Computed values

| Compound | Symmetry | Method | Mean distance between the Sn site and its first-shell neighbors [Å] |
|---|---|---|---|
| S2 Se1 Sn4 Te1 | #6 | rev-vdW-DF2 | 2.730 |
| C1 Ge2 Sn5 | #6 | GGA-PBE | 2.708 |
| C1 Sn9 | #8 | GGA-PBEsol | 2.746 |